Calculated properties

Within r2SCAN+U fit to orders, V5O8 (Pbca) (transition: Curie) is found to have a Curie-Weiss temperature by the fit to orders of 356 K.
Ca2TiReO6 (P21/c) (transition: Néel) was studied in r2SCAN fit to orders, where its Curie-Weiss temperature by the fit to orders equals -645 K.
Within r2SCAN fit to orders, Fe2MoO6 (R3m) (transition: Curie) is found to have a Curie-Weiss temperature by the fit to orders of -1675 K.
Within r2SCAN+U fit to orders, CrVO3 (Ibca) (transition: Curie) is found to have a Curie-Weiss temperature by the fit to orders of 29 K.
Within r2SCAN+U fit to orders, KCo3O4 (P3121) (transition: Curie) is found to have a Curie-Weiss temperature by the fit to orders of -394 K.
Within r2SCAN+U fit to orders, Li2Mn(CO3)2(O2) (P-1) (transition: Néel) is found to have a Curie-Weiss temperature by the fit to orders of -53 K.
FeVO3 (R-3) (transition: Curie) was studied in r2SCAN+U fit to orders, where its Curie-Weiss temperature by the fit to orders equals -580 K, its magnon bandwidth by the fit to orders equals 207 meV and its spin-wave stiffness by the fit to orders equals 340 meV Å².
Within r2SCAN fit to orders, MnTiO4 (I41md) (transition: Néel) is found to have a Curie-Weiss temperature by the fit to orders of -89 K.
Within r2SCAN+U fit to orders, La4NiMn3O12 (P-1) is found to have a Curie-Weiss temperature by the fit to orders of 782 K.